First-principles data

Crystal, System, Theory, Remark, "log10 γ (reaction probability per gas-phase collision with the surface, no blocking by the layer, 300 °C)"
the reaction HI* → H* + I* on Ru(0001) precovered with 2.5 acac per nm², "1.59 nm² cell, acac: acetylacetonate", harmonic transition-state theory on optB88-vdW//rev-vdW-DF2, "the same calculation in rev-vdW-DF2 missed its lab check on clean surfaces' barriers; the layer rearranges into a higher form than its reference, and a lower one may exist; a lower path, on which other bonds change too, may exist; any barrier to entering the layer is left out; the saddle is mainly another motion than the bond's breaking", -1.6
reaction Mo(CH2CHCH2)Cp(CO)2* → Mo(CH2CCH2)Cp(CO)2* + H* on Mo(321) precovered with 10.8 O per nm², slab area 1.67 × 10⁻¹⁴ cm² per cell, harmonic transition-state theory on optB88-vdW//rev-vdW-DF2, "the same calculation in rev-vdW-DF2 missed its lab check on clean surfaces' barriers; may be too fast, as any rise to the separated fragments isn't counted", -7.4
reaction Rh(cod)(Cp)* → Rh(cyclo[CCHCHCHCH])(cod)* + H* on Rh(211) precovered with 1.1 (Cp) per nm², "1.78 nm² cell, cod: 1,5-cyclooctadiene", harmonic transition-state theory on r2SCAN+rVV10//rev-vdW-DF2, "the same calculation in rev-vdW-DF2 missed its lab check on clean surfaces' barriers; the slab's lower magnetic state isn't used; may be too fast, as any rise to the separated fragments isn't counted", 0.0